DFT results

Within r2SCAN with semicore states, an In atom (bonded to 5 O at 2.06 to 2.17 Å) in amorphous oxide with a metal composition of In:Ga:Zn = 3:1:1 (pristine structure from quench run 4) (remark: such values missed their lab check, which had only other elements; a learned potential made the glass) is found to have a ¹¹⁵In NMR quadrupolar coupling parameter C_Q of 142 MHz.
Within r2SCAN with semicore states, an In atom (bonded to 6 O at 2.05 to 2.23 Å) in amorphous oxide with a metal composition of In:Ga:Zn = 3:1:2 (pristine structure from quench run 3) (remark: such values missed their lab check, which had only other elements; a learned potential made the glass) is found to have a ¹¹⁵In NMR quadrupolar coupling parameter C_Q of -194 MHz.
An In atom (bonded to 6 O at 2.17 to 2.29 Å) in amorphous oxide with a metal composition of In:Ga:Zn = 10:1:1 (pristine structure from quench run 4) was studied in HSE06 on r2SCAN geometries (remark: such values missed their lab check, which had only other elements; a learned potential made the glass), where its ¹¹⁵In NMR quadrupolar coupling parameter C_Q equals 170 MHz.
An In atom (bonded to 6 O; 3.56 Å from the defect) at an O vacancy (charge +2; the missing O was bonded to 3 In and 1 Ga; nearest metals In at 2.0 Å, Ga at 2.2 Å, In at 2.4 Å, In at 2.8 Å and Zn at 3.5 Å) in amorphous InGaZnO4 of low density (4.75 g/cm³) was studied in LAK on r2SCAN geometries (remark: such values missed their lab check, which had only other elements; a learned potential made the glass), where its ¹¹⁵In NMR quadrupolar coupling parameter C_Q equals -259 MHz.
Within r²SCAN, an In atom (bonded to 5 O at 2.06 to 2.33 Å) in indium zinc oxide (amorphous, 1 In per 2 Zn) (pristine structure from quench run 1) (remark: such values missed their lab check, which had only other elements; a learned potential made the glass) is found to have a ¹¹⁵In NMR quadrupolar coupling parameter C_Q of -221 MHz and an electric-field-gradient (EFG) asymmetry η of 0.37.
An In atom (bonded to 5 O at 2.07 to 2.24 Å) in In<sub>2</sub>O<sub>3</sub> in the amorphous phase (pristine structure from quench run 3) was studied in r²SCAN (remark: such values missed their lab check, which had only other elements; a learned potential made the glass), where its ¹¹⁵In NMR quadrupolar coupling parameter C_Q equals 314 MHz and its electric-field-gradient (EFG) asymmetry η equals 0.23.
An In atom (bonded to 5 O at 2.00 to 2.25 Å) in indium gallium oxide (amorphous, 3 In per 1 Ga) (pristine structure from quench run 2) was studied in LAK on r2SCAN geometries (remark: such values missed their lab check, which had only other elements; a learned potential made the glass), where its ¹¹⁵In NMR quadrupolar coupling parameter C_Q equals -121 MHz.
Within LAK on r2SCAN geometries, an In atom (bonded to 5 O at 2.03 to 2.36 Å) in amorphous oxide with a metal composition of In:Ga:Zn = 3:2:1 (pristine structure from quench run 1) (remark: such values missed their lab check, which had only other elements; a learned potential made the glass) is found to have a ¹¹⁵In NMR quadrupolar coupling parameter C_Q of -380 MHz.
Within r²SCAN, an In atom (bonded to 6 O; 2.48 Å from the defect) at interstitial H (charge +1; as a hydroxyl; nearest metals Ga at 2.4 Å, Ga at 2.5 Å, In at 2.5 Å, Ga at 2.8 Å and Ga at 2.9 Å) in indium gallium oxide (amorphous, 1 In per 5 Ga) (remark: such values missed their lab check, which had only other elements; a learned potential made the glass) is found to have a ¹¹⁵In NMR quadrupolar coupling parameter C_Q of -160 MHz and an electric-field-gradient (EFG) asymmetry η of 0.57.
Within r2SCAN with semicore states, an In atom (bonded to 5 O at 2.07 to 2.23 Å) in amorphous oxide with a metal composition of In:Ga:Zn = 2:1:3 (pristine structure from quench run 2) (remark: such values missed their lab check, which had only other elements; a learned potential made the glass) is found to have a ¹¹⁵In NMR quadrupolar coupling parameter C_Q of 401 MHz.
An In atom (with a share of the trapped electrons; neighbours O at 2.10, 2.33, 2.44 and 2.46 Å; nearest metal Zn at 2.66 Å; 3.22 Å from the defect) at interstitial H (charge -1; as a hydroxyl; nearest metals In at 2.5 Å, Zn at 2.5 Å, In at 2.9 Å, Zn at 3.0 Å and In at 3.2 Å) in amorphous In-Ga-Zn oxide (In:Ga:Zn = 2:2:1) was studied in LAK on r2SCAN geometries (remark: such values missed their lab check, which had only other elements; a learned potential made the glass; metals trap two of the electrons, and in HSE06 such forms are almost never as stable as charge +1; includes a lasting rearrangement of the glass), where its ¹¹⁵In NMR quadrupolar coupling parameter C_Q equals -363 MHz and its electric-field-gradient (EFG) asymmetry η equals 0.73.
Within r²SCAN, an In atom (bonded to 6 O at 2.07 to 2.33 Å) in amorphous oxide with a metal composition of In:Ga:Zn = 4:1:1 (pristine structure from quench run 3) (remark: such values missed their lab check, which had only other elements; a learned potential made the glass) is found to have a ¹¹⁵In NMR quadrupolar coupling parameter C_Q of 204 MHz and an electric-field-gradient (EFG) asymmetry η of 0.78.